Q: What does r2SCAN give for RbKMg6Cd2P6 [Fmm2, no. 42]?
A: The energy of mixing from KMg3CdP3 and RbMg3CdP3 in the Pmm2 structure is 0.485 meV/atom.